First-principles data

compound; symmetry; system; functional; remark; result
hydroxylated monoclinic HfO₂(1̄11) surface with terminal and bridging OH densities of 2.3 and 2.3 nm⁻², respectively; -; "reaction O-ZnEt* + H2O → O-Zn(OH)* + C2H6 (co-reactant's ligand exchange; following O-H* + ZnEt2 → O-ZnEt* + C2H6; the grafted Zn is bonded to one O and one OH of the surface), in-plane supercell area 1.31 nm²"; transition-state theory on RPBE//r2SCAN+rVV10; "r2SCAN+rVV10 missed its lab check on barriers; a higher saddle may lie on the way"; "log₁₀ of the rate of crossing the barrier from the gas, per free site, in s⁻¹, at p = 1 Torr and T = 300 °C 0.5; log₁₀ of the rate of crossing the barrier from the gas, per free site, in s⁻¹, at p = 1 Torr and T = 400 °C 0.7; log10(k/s⁻¹) from the adsorbed state at 100 °C 2.7; log10(k/s⁻¹) from the adsorbed state at 200 °C 4.9; log10(k/s⁻¹) from the adsorbed state at 300 °C 6.4; log10(k/s⁻¹) from the adsorbed state at 400 °C 7.4"
clean W(110); -; "band of the C-H stretch of CH bonded to two C and W (the 2nd highest in wavenumber of 3 such; one mode per cell) at the reacting site after the step aniline → NHPh* + H* (aniline dissociates at a bond to H), 1.1 nm² per periodic cell"; rev-vdW-DF2; "not checked against measurements; the product may have lower forms"; IR intensity per cell with the field normal to the surface 1.2 km/mol
TaC (tantalum monocarbide); Fm3̄m; Rh interstitial (Rhᵢ); optB86b-vdW on r2SCAN geometries; not checked against measurements; heat of solution of Rh from bulk rhodium 8.23 eV
CoSi₂(111) (Si-terminated)/Ru(0001) CSL interface with Cl in place of Co; -; solute coverage 1 atom per 0.86 nm², 7:13 coincidence cell, 5.2° rotation, Ru strained 2% and 2%; RPBE; "not checked against measurements; an idealized interface, with no sites tried inside the Ru"; lowest segregation energy, referenced to a substitutional site in bulk CoSi₂ (negative values favour segregation) -0.86 eV
reaction AlH3(N(CH3)3)* → AlH2(N(CH3)3)* + H* on Al/Rh-terminated RhAl(110) precovered with 3.0 CH2CHCH2 per nm²; -; slab cell with a surface area of 1.01 nm²; rev-vdW-DF2; this method missed its lab check on clean surfaces' barriers; "forward barrier Ea,fwd, referenced to the adsorbed reactant 0.21 eV; TS energy vs. gas-phase reactant -2.11 eV; ETS(covered) − ETS(clean), both relative to the gas phase 1.00 eV"
α-cristobalite SiO₂(101) with a single-silanol density of 4.9 nm⁻²; -; band of the O-H stretch of OH bonded to Si (one mode per cell) at the reacting site after the step In-O-H* + HfCl4 → In-O-HfCl3* + HCl (earlier: InMe3 binds at O-H and loses Me as CH4, then H2O replaces the grafted group's Me with OH, releasing CH4 (twice)), 1.6 nm² per periodic cell; r2SCAN+rVV10; "such values missed their lab check in r2SCAN+rVV10; the product may have lower forms"; "harmonic vibrational wavenumber ν̃ 3831 1/cm; anharmonic wavenumber ν̃_anh (Morse approximation) 3646 1/cm; harmonic frequency with H replaced by D 2790 1/cm"
gas-phase protonolysis TS for WHF₅ + H₂ → WH₂F₄ + HF; -; on the singlet surface; ωB97X-D3(BJ); -; "imag. freq. (abs. value) 998 1/cm; internuclear distance R(W–H) of the additional bond between the two reactant fragments 1.96 Å; bond order (Mayer) of the additional W···H bonding interaction between the reactants 0.22; net Hirshfeld charge on the first reactant moiety -0.11 e"
Sn(NMe2)4 adsorbed on Si(100)-(2×1), with one F on each dimer atom; -; undissociated, 0.85 molecules/nm²; rev-vdW-DF2//r2SCAN+rVV10; "not checked against measurements; at best metastable, as a reacted form is lower in r2SCAN+rVV10"; E_slab+ads − E_slab − E_ads,free -1.00 eV